When a freestanding (011)-oriented HfO2 thin film 8 cation layers thick, cut from the ferroelectric orthorhombic Pca2_1 phase (polar axis c, with 1 NH3 taken up on each face per 37 Å² cell) is calculated with r2SCAN on r2SCAN+rVV10 geometries (remark: not checked against measurements; includes the effect of the field from its faces' net charge; it may have no barrier to the lower form; rough, as the bare film leaves this phase; only metastable), the [E(slab + n NH3) − E(bare slab) − n E(NH3)]/n is -0.453 eV.
We ran r2SCAN+rVV10 on a freestanding (011)-oriented ZrO2 thin film 12 cation layers thick, cut from the ferroelectric orthorhombic Pca2_1 phase (polar axis c, 1×2 cell, with 1 × (O²⁻ added on the positive face and O²⁻ taken off on the negative face) per 76 Å² cell) (remark: not checked against measurements; rough, as the bare film leaves this phase) and found that its energy change ΔE on adding charges to the faces of the bare film, per pair (negative if exothermic) is 1.180 eV.
We ran r2SCAN on r2SCAN+rVV10 geometries on a freestanding (011)-oriented Hf0.5Zr0.5O2 thin film 8 cation layers thick, cut from the ferroelectric orthorhombic Pca2_1 phase (polar axis c, Hf and Zr in alternate planes, with 4 H2O taken up on each face per 37 Å² cell) (remark: the same calculation in r2SCAN+rVV10 missed its lab check; includes the effect of the field from its faces' net charge; rough, as the bare film leaves this phase) and found that its [E(slab + n H2O) − E(bare slab) − n E(H2O)]/n is -1.011 eV.